Computed values

| Formula | Space group | Case | Theory | Density of states within about 0.2 eV of the Fermi level [states/eV per atom] |
|---|---|---|---|---|
| MgSc4Al5(1 0 1) | P4/mmm, no. 123 | 12.5 Å film | GGA-PBEsol | 0.798 |